First-principles data

Y4GeO8 [C2/m]; LDA (remark: doubtful); hole mass (harmonic mean over directions) 8.961 m_e
Al2Ga2InSb5 [I-4m2]; vdW-DF-C09 (remark: doubtful: the gap is so narrow that the bands may be inverted); hole mass (harmonic mean over directions) 0.063 m_e
AgPbBr3 [Pm]; r²SCAN+rVV10 (remark: doubtful); hole mass (harmonic mean over directions) 1.125 m_e
CsYCdBr6 [P312]; PBEsol (remark: doubtful); hole mass (harmonic mean over directions) 3.666 m_e
In2Zn3Se6 [R3]; PBEsol+D3; hole mass (harmonic mean over directions) 0.302 m_e
Cd2CaLi2Te4 [C2/m]; PBEsol+D3; hole mass (harmonic mean over directions) 0.431 m_e
Na2Rb2SeTe [P4mm]; PBEsol (remark: doubtful); hole mass (harmonic mean over directions) 1.025 m_e
Mg3Zn2CdCl6 [C2/m]; rVV10; hole mass (harmonic mean over directions) 0.409 m_e
Zn6Te5S [Cm]; rVV10; hole mass (harmonic mean over directions) 0.406 m_e; shear modulus (Hill average) 14.28 GPa; Young's modulus (Hill average) 36.29 GPa; highest zone-centre vibration of the computed cell 256.1 cm⁻¹; energy of mixing from ZnTe and ZnS in the R-3m structure 14.47 meV/atom; Poisson's ratio (Hill average) 0.271
SnMg4Ge3N8 [P1]; PBEsol; hole mass (harmonic mean over directions) 0.566 m_e; shear modulus (Hill average) 76.84 GPa; Young's modulus (Hill average) 196.2 GPa; highest zone-centre vibration of the computed cell 745.7 cm⁻¹; energy of mixing from MgGeN2 and MgSnN2 in the Pna21 structure 9.703 meV/atom; Poisson's ratio (Hill average) 0.277
LuSi2NbO8 [I-4]; PBEsol; hole mass (harmonic mean over directions) 1.500 m_e; shear modulus (Hill average) 102.0 GPa; Young's modulus (Hill average) 266.7 GPa; elastic constant C11 425.2 GPa; elastic constant C12 186.2 GPa
CrRbS2 [R3m]; r2SCAN; hole mass (harmonic mean over directions) 2.277 m_e; largest spin moment on one atom 2.982 μB
Bi6O8S [R-3]; LDA (remark: doubtful); hole mass (harmonic mean over directions) 1.511 m_e
NaRuF6 [P312]; r2SCAN (remark: doubtful); hole mass (harmonic mean over directions) 5.512 m_e
Y2Ga2BN5 [Imm2]; r2SCAN; hole mass (harmonic mean over directions) 1.018 m_e
Al7P2As3Sb2 [R3m]; PBEsol (remark: doubtful: the gap is so narrow that the bands may be inverted); hole mass (harmonic mean over directions) 0.294 m_e
GaInMg4P2N8 [Pm]; mBEEF (remark: doubtful); hole mass (harmonic mean over directions) 1.755 m_e
TiSi3C4 [Cm]; PBEsol; hole mass (harmonic mean over directions) 0.950 m_e
BiSb5WO12 [P1]; PBEsol; hole mass (harmonic mean over directions) 1.036 m_e; shear modulus (Hill average) 21.02 GPa; Young's modulus (Hill average) 53.41 GPa; highest zone-centre vibration of the computed cell 836.3 cm⁻¹; energy of mixing from Bi6WO12 and Sb6WO12 in the R-3 structure -1.566 meV/atom; Poisson's ratio (Hill average) 0.271
BiRb2OF5 [I4mm]; PBEsol (remark: doubtful: two programs disagree under PBEsol); hole mass (harmonic mean over directions) 4.356 m_e
Mg5HgCdS7 [R3m]; PBEsol; hole mass (harmonic mean over directions) 0.458 m_e; shear modulus (Hill average) 17.44 GPa; Young's modulus (Hill average) 47.58 GPa; elastic constant C11 88.32 GPa; elastic constant C12 47.08 GPa
Ga2BeTe3Se [P1]; r2SCAN; hole mass (harmonic mean over directions) 0.285 m_e; highest zone-centre vibration of the computed cell 457.3 cm⁻¹
SnHfGe2O8 [Cmm2]; LDA; hole mass (harmonic mean over directions) 1.636 m_e
GaSc5N6 [Pmmm]; r2SCAN; hole mass (harmonic mean over directions) 0.386 m_e; shear modulus (Hill average) 149.6 GPa; Young's modulus (Hill average) 363.8 GPa; Poisson's ratio (Hill average) 0.216; longitudinal speed of sound in a polycrystal 9.382 km/s